DFT results

Task: estimate the optB88-vdW result for Td-WSe2 (Pmn21, No. 31).
Answer: ΔE relative to 2H 79.46 meV atom⁻¹

Q: What does rVV10 give for MoTe2 (P63mc, No. 186)?
A: The ΔE relative to 2H is 7.43 meV atom⁻¹.